BLYP gives Co5Pd (R32) (-2% uniaxial strain along [1-100]) a magnetic moment per atom of 1.4 μB per atom. r2SCAN predicts that Pb2F2ClBr (P4mm) (remark: doubtful: it includes the strain energy of another functional's geometry) has an enthalpy of formation of -2.0 eV/atom.